Computed values

crystal  symmetry  system  method  remark  result
Sr2Ca2Pt2Pd  R3m  -  HISS+SOC  -  density of states within about 0.4 eV of the Fermi level 0.270 states/eV per atom; energy of mixing from Ca4Pt2Pd and Sr4Pt2Pd in the R-3m structure 23.71 meV/atom
SrFeRhAs2  I-4m2  Sn substituting for As, 25% Sn  GGA-PBEsol  -  density of states within about 0.4 eV of the Fermi level 0.614 states/eV per atom
La2Pt3PdSn2  P3m1  -  HSE12  -  density of states within about 0.4 eV of the Fermi level 0.450 states/eV per atom
MoPtNi4  F-43m  cobalt atom occupying a nickel lattice site, 1 in 16  DFT-LDA  -  density of states within about 0.4 eV of the Fermi level 0.999 states/eV per atom
Ti2AlC  R-3m  neutral carbon-site vacancy, 28-atom cell  r2SCAN+rVV10  -  density of states within about 0.4 eV of the Fermi level 0.522 states/eV per atom
V2WMoS8  P-6m2  neutral Li interstitial, 36-atom cell  rVV10  -  density of states within about 0.4 eV of the Fermi level 0.282 states/eV per atom; spin polarisation near the Fermi level -32.38 %; net spin moment of the cell 4.108 μB; largest spin moment on one atom 0.704 μB
Ni2Ge (dinickel germanide)  P63/mmc  chromium atom occupying a germanium lattice site, 1 in 12  HSE  doubtful: the cells may be in different spin or electronic states, so their differences needn't come from the stated change  density of states within about 0.4 eV of the Fermi level 0.291 states/eV per atom; net spin moment of the cell 11.6 μB
V12GaCoRh2  Fm-3  -  r²SCAN  -  density of states within about 0.4 eV of the Fermi level 1.017 states/eV per atom; energy of mixing from V6GaRh and V6CoRh in the Pm-3 structure 7.198 meV/atom
hP16-tungsten triboride  -  oxygen atom occupying a boron lattice site, 1 in 36  r2SCAN+SOC  -  density of states within about 0.4 eV of the Fermi level 0.131 states/eV per atom
CaPdNi2  R-3m  neutral palladium-site vacancy (6-fold site), 36-atom cell  GGA-PBEsol  -  density of states within about 0.4 eV of the Fermi level 0.994 states/eV per atom; spin polarisation near the Fermi level -26.96 %; net spin moment of the cell 6.397 μB; largest spin moment on one atom 0.378 μB
Ti8Sn  I4/mmm  neutral Ti vacancy (next to 1 Sn and 11 Ti), 27-atom cell  r2SCAN+SOC  -  density of states within about 0.4 eV of the Fermi level 1.247 states/eV per atom
ScPd2Zn3  P6/mmm  platinum atom occupying a palladium lattice site, 16.7% Pt  r2SCAN+SOC  -  density of states within about 0.4 eV of the Fermi level 0.522 states/eV per atom
Sc6NbO12  R-3  neutral Sc vacancy, 38-atom cell  HSE  -  density of states within about 0.4 eV of the Fermi level 0.266 states/eV per atom
Ta2NbMoB4  Amm2  neutral B vacancy (site 1 of 3), 24-atom cell  HSE  -  density of states within about 0.4 eV of the Fermi level 0.211 states/eV per atom
Nb3PS6  P21/m  -  GFN1-xTB (tight binding)  -  density of states within about 0.4 eV of the Fermi level 0.827 states/eV per atom
Sc2CoSi2  P4/mbm  neutral Co-on-Si antisite, 30-atom cell  HSEsol  -  density of states within about 0.4 eV of the Fermi level 0.362 states/eV per atom; spin polarisation near the Fermi level 17.63 %; net spin moment of the cell 8.135 μB; largest spin moment on one atom 1.813 μB
La2PdSi3  Fmmm  -  HSE  -  density of states within about 0.4 eV of the Fermi level 0.387 states/eV per atom
PtPdSn4  P4/mmm  -  r2SCAN+D3(BJ)  -  density of states within about 0.4 eV of the Fermi level 0.352 states/eV per atom
HfTi4C5  I4/m  neutral titanium-site vacancy, 40-atom cell  GGA-PBEsol  -  density of states within about 0.4 eV of the Fermi level 0.238 states/eV per atom
Sr2AgCu3P4  P-4m2  neutral Cu vacancy (5-fold site), 30-atom cell  TASK  -  density of states within about 0.4 eV of the Fermi level 0.351 states/eV per atom
MnIn2SnO6  R3  neutral manganese-site vacancy, 40-atom cell  GGA-PBEsol  -  density of states within about 0.4 eV of the Fermi level 0.168 states/eV per atom; spin polarisation near the Fermi level 94.97 %; net spin moment of the cell 12.97 μB; largest spin moment on one atom 3.636 μB
HfTi9Ge6  P312  aluminum atom occupying a germanium lattice site, 1 in 12  r²SCAN  -  density of states within about 0.4 eV of the Fermi level 0.668 states/eV per atom
MgMn6Sn6  P6/mmm  Si substituting for Sn (site 1 of 3), 5.56% Si  GGA-PBEsol  -  density of states within about 0.4 eV of the Fermi level 0.609 states/eV per atom; spin polarisation near the Fermi level -28.27 %; net spin moment of the cell 39.13 μB; largest spin moment on one atom 2.308 μB
Pt2Sn3  P63/mmc  -  vdW-DF3-opt1  -  density of states within about 0.4 eV of the Fermi level 0.343 states/eV per atom
CaZn2Al2  Cmme  thallium atom occupying an aluminum lattice site (5-fold site), 1 in 12  r²SCAN  -  density of states within about 0.4 eV of the Fermi level 0.321 states/eV per atom
NbMoSeTe3  P3m1  antimony atom occupying a niobium lattice site, 1 in 4  r²SCAN  -  density of states within about 0.4 eV of the Fermi level 0.315 states/eV per atom; net spin moment of the cell 0.000 μB; largest spin moment on one atom 0.000 μB
Ti5MoCo4  P4/mmm  -  r2SCAN+rVV10  -  density of states within about 0.4 eV of the Fermi level 1.008 states/eV per atom
RhNiAuIn  F-43m  gallium atom occupying a gold lattice site, 1 in 8  GGA-PBEsol  -  density of states within about 0.4 eV of the Fermi level 0.547 states/eV per atom
Hf2TiGe2  P4/mbm  neutral nitrogen at an interstitial site, 30-atom cell  r²SCAN  -  density of states within about 0.4 eV of the Fermi level 0.562 states/eV per atom
La4SbAs2Te  P2/m  neutral tellurium-site vacancy, 32-atom cell  MVS  -  density of states within about 0.4 eV of the Fermi level 0.392 states/eV per atom
NiZn6  Cmcm  Cd substituting for Zn (next to 2 Ni and 7 Zn), 1 in 24  r2SCAN-L  -  density of states within about 0.4 eV of the Fermi level 0.266 states/eV per atom
Ta5Cr  Cmmm  -  r²SCAN  -  density of states within about 0.4 eV of the Fermi level 1.114 states/eV per atom